1. a-SiO2 with 4.1 OH/nm², reaction O-H* + (O)2Zr(C5H5)(NMe2)* → (O)3Zr(C5H5)* + HNMe2 (later ligand exchange; following O-H* + ZrCp(NMe2)3 → O-Zr(C5H5)(NMe2)2* + HNMe2 and then O-H* + O-Zr(C5H5)(NMe2)2* → (O)2Zr(C5H5)(NMe2)* + HNMe2; the grafted Zr is bonded to two O of the surface), slab model with a 1.45 nm² lateral cell: ωB97M-V//r2SCAN+rVV10 (remark: r2SCAN+rVV10 missed its lab check on barriers; may be largely strain; one patch of a glass that a learned potential made) reaction barrier 0.30 eV, reverse activation energy from the adsorbed products 0.75 eV, max(Ej − Ei) over all states i and later states j of the reaction path, including the desorbed state 0.61 eV
2. Si(100)(2×1)-H, one H atop each dimer atom, etch step (*Si)2(*SiH)GeF + HF(g) + H2O(g) → (*Si)(*SiH)GeF2 + *SiH + H2O(g) (HF breaking the Ge-Si back bond, with H2O as the proton's relay; Ge in place of the reacting Si atom), periodic surface cell, 1.18 nm² in area: HSE06-D3(BJ)//r2SCAN+rVV10 (remark: r2SCAN+rVV10 missed its lab check on barriers) barrier height measured from the adsorbed state 2.02 eV, transition-state energy vs. reactants at infinite separation 1.08 eV, reverse activation energy from the adsorbed products 1.33 eV
3. bare amorphous Al2O3 surface, reaction aniline → NHPh* + H* (by N-H scission), 1.11 nm² of surface per supercell: r2SCAN+rVV10 (remark: this method missed its lab check on barriers; one patch of a glass that a learned potential made) barrier height measured from the adsorbed state 0.91 eV, ETS − E(separated reactants) -0.89 eV
4. otherwise Cl-covered Si(001)-2×1, reaction C2H4(g) → C2H4* (addition to dangling bonds; one C atom bonds to each site) at the two atoms of one dimer (bare Ge and bare Ge), 2.36 nm² cell: rev-vdW-DF2//r2SCAN+rVV10 (remark: r2SCAN+rVV10 missed its lab check on barriers) ΔE‡ (from the adsorbed state) 0.29 eV, saddle-point energy relative to the separated reactants -0.60 eV, ΔE‡_rev 0.83 eV
5. amorphous SiN:H containing 20 at.% hydrogen (modeled as Si44N62H26), reaction Si-N + H2 → Si-H + H-N of one molecule with one Si-N bond, for the bond with the lowest-energy transition state found: r2SCAN on r2SCAN+rVV10 geometries (remark: barely checked against measurements; the glass is a bond-switching model; probably about 0.2 eV too low, to judge by coupled cluster on molecules; the attacked bond doesn't fully break) reaction barrier measured from the molecule's most stable state beside the bond 1.16 eV
6. a-HfO2 (6.7 OH/nm²), reaction O-H* + MoOF4 → O-MoOF3* + HF, 1.19 nm² of surface per supercell: r2SCAN+rVV10 (remark: this method missed its lab check on barriers; includes a rearrangement of the surface; one patch of a glass that a learned potential made; the adsorbed molecule has a nearly broken bond; the products lie above the transition state; the saddle covers only part of the step) barrier height measured from the adsorbed state 0.85 eV
7. β-Si3N4(0001) with 6.0 NH2 and 6.0 NH per nm², etch step (*N)2(*NH)Ti(NH2) + HF(g) + H2O(g) → (*N)2(*NH)TiF + H2O(g) + NH3(g) (HF replacing NH2, with H2O as the proton's relay; Ti in place of the reacting Si atom), 1.50 nm² cell: HSE06-D3(BJ)//r2SCAN+rVV10 (remark: r2SCAN+rVV10 missed its lab check on barriers) barrier height ΔE‡ above the adsorbed pre-reaction complex 0.10 eV, relative TS energy (separated reactants = 0) -1.17 eV, reverse energy barrier ΔE‡ relative to an intermediate 0.79 eV, max(E_later − E_earlier) over all pairs of states on the reaction pathway, desorption included 0.75 eV
8. disordered RuO2 layer on Ru(0001), with 3.8 OH per nm² (a model of ruthenium's native oxide), reaction aniline → NHPh* + H* (by N-H scission), 1.57 nm² of surface per supercell: rev-vdW-DF2//r2SCAN+rVV10 (remark: r2SCAN+rVV10 missed its lab check on barriers; its electronic state is in doubt; one patch of a glass that a learned potential made) barrier height measured from the adsorbed state 1.10 eV, ETS − E(separated reactants) -0.42 eV
9. H/O/TiN(111) with a full O layer on the next-layer N sites and an H:O ratio of 1:3, H sitting on O, reaction O-H* + MoO2Cl2 → O-MoOCl2(OH)*, 0.93 nm² of surface per supercell: optB88-vdW//r2SCAN+rVV10 (remark: r2SCAN+rVV10 missed its lab check on barriers; crowded by its periodic images; the adsorbed molecule is an ion) barrier height measured from the adsorbed state 0.06 eV